Formula	Space group	Theory	Volume [Å³/atom]
Ga₂Mn₄ZnZr	I4₁/amd, tetragonal	r²SCAN	15.1